DFT results

With DFT-PBEsol, we obtain for monoclinic Sc6SiS5 (010) (space group No. 12) (16.5 Å thin film) a surface formation energy of 1.2 J/m².